Calculated properties

Q: What does r2SCAN+rVV10 give for BiSbO4 (Pnna)?
A: The net magnetization is 0.0 μB/atom.